Computed values

With DFT-r2SCAN, we obtain for Si diffusion in the fcc Cu matrix, away from grain boundaries (remark: this method missed its lab check) an activation energy including any defect formation of 1.82 eV.
With DFT-PBEsol, we obtain for W self-diffusion along the Σ13 (510)[001] symmetric tilt grain boundary in bcc W (remark: the same calculation in r2SCAN missed its lab check; a lower path may exist) an activation energy including any defect formation (along [001]) of 2.80 eV, an activation energy including any defect formation (along [1-50]) of 4.91 eV and an activation energy in the easiest direction minus the bulk's of -2.34 eV.
With DFT-PBEsol, we obtain for diffusion of C along the fcc Rh Σ5 (310)[001] symmetric tilt GB (remark: the same calculation in r2SCAN missed its lab check) an activation energy including any defect formation (along [001]) of 0.76 eV, an activation energy including any defect formation (along [1-30]) of 0.97 eV, an activation energy in the easiest direction minus the bulk's of -1.06 eV and an activation energy in the easiest direction minus the bulk's, plus the segregation energy of -1.88 eV.
With DFT-PBEsol, we obtain for Cu diffusion along the Σ3 (111)[1-10] symmetric tilt grain boundary in fcc Al (remark: the same calculation in r2SCAN missed its lab check) an activation energy including any defect formation (along [1-10]) of 1.20 eV, an activation energy including any defect formation (along [11-2]) of 1.20 eV, an activation energy in the easiest direction minus the bulk's of -0.14 eV and an activation energy in the easiest direction minus the bulk's, plus the segregation energy of -0.13 eV.
With DFT-r2SCAN, we obtain for Ta diffusion in bulk hcp Ru (remark: this method missed its lab check) an activation energy including any defect formation of 5.10 eV.
Calculations on Mo self-diffusion along the Σ13 (431)[-111] symmetric tilt grain boundary in bcc Mo with RPBE (remark: the same calculation in r2SCAN missed its lab check) yield an activation energy including any defect formation (along [-111]) of 2.46 eV, an activation energy including any defect formation (along [2-57]) of 2.46 eV and an activation energy in the easiest direction minus the bulk's of -1.49 eV.